Calculated properties

Calculations on Na3VO4 (space group I-42m) (+2.4% biaxial strain in the (001) plane, other dimensions held) with PBEsol yield an energy relative to the unstrained cell of 4.802 meV/atom and a mean in-plane stress, positive in tension of 2.290 GPa. Calculations on monoclinic SnSi2O6 (space group C2) ((001) biaxial strain, ε = -0.8%) with PBE yield a mean electron mass of 0.58 electron masses. Calculations on orthorhombic SnSi2 (space group Imma) with GFN1-xTB (tight binding) yield a volume of 25.1 Å³ per atom. With PBE, we obtain for monoclinic TiW2Ta2 (space group Cm) (uniaxial strain ε = -3.6% along [001]) a density of states within about 0.2 eV of the Fermi level of 1.114 states/eV per atom, an energy relative to the unstrained cell of 15.94 meV/atom and a uniaxial stress, positive in tension of -8.549 GPa. Calculations on TaNbMo4P6 (space group Cm) (-4.5% biaxial strain in the (100) plane) with PBEsol yield a theoretical band gap of 0.00 eV. Calculations on monoclinic Li4Nb3Mn3Te2O16 (space group Cm) (uniaxial strain ε = +1.2% along [010]) with PET-OMat-S (machine-learned potential) (remark: not the ground state) yield a volume of 12.8 Å³ per atom. With PBEsol, we obtain for Suzuki phase Na6MnCl8 a net moment of 0.33 μB per atom. Calculations on WMo2N3 (space group C2/m) (C2/m order with 50% unlike pairs) with PBEsol yield a density of states within about 0.4 eV of the Fermi level of 0.451 states/eV per atom and an energy relative to the C2/m order with 33% unlike pairs of -1.060 meV/atom. With PET-OMAD-S+D3(BJ) (machine-learned potential), we obtain for trigonal Ga2AlN3 (space group P3m1) (ordered P3m1 structure with 33% unlike-atom pairs) a volume of 10.9 Å³ per atom. With HSE06, we obtain for ilmenite magnesium titanium trioxide a theoretical smallest direct gap of 5.327 eV. Experiment gives it a band gap of 3.7 eV (298 K). Calculations on trigonal Al3PAs2 (space group P3m1) ((11-20) biaxial strain, ε = +1.5%) with PBE yield a volume of 23.1 Å³ per atom. Calculations on orthorhombic W2IrPt (space group Pmm2) (uniaxial strain ε = +3% along [010]) with MACE-MPA-0 (machine-learned potential) yield an energy relative to the unstrained cell of 18.89 meV/atom and a uniaxial stress, positive in tension of 12.87 GPa. With SCAN, we obtain for cubic AlCNi3 (space group Pm-3m) a density of states within about 0.2 eV of the Fermi level of 0.385 states/eV per atom. With PBEsol0, we obtain for trigonal YSc2N3 (space group P-3m1) (remark: doubtful: the step to a band edge, which was taken from another method's bands, may not hold here) a theoretical band gap of 1.53 eV. With r2SCAN, we obtain for CsCl-type ruthenium monosilicide a volume of 12.3 Å³ per atom. Calculations on tetragonal RuCoSn8 (space group I-4c2) with SevenNet-0 (machine-learned potential) yield a shear modulus (Hill average) of 13.28 GPa, a Young's modulus (Hill average) of 37.32 GPa, an elastic constant C11 of 90.07 GPa, an elastic constant C12 of 63.50 GPa, an elastic constant C13 of 50.22 GPa and an elastic constant C33 of 83.18 GPa.